CrZnO₄ (Cmcm), at 600 K
functional: r2SCAN
a-axis lattice thermal conductivity: 3.2 W m-1 K-1
b-axis lattice thermal conductivity: 2.1 W m-1 K-1
lattice thermal conductivity along the c axis: 2.0 W m-1 K-1

γ-P₃N₅
functional: r2SCAN
elastic constant C11: 882 GPa
elastic constant C12: 13.2 GPa
elastic constant C13: 27.8 GPa
elastic constant C22: 298 GPa
elastic constant C23: 39.2 GPa
elastic constant C33: 192 GPa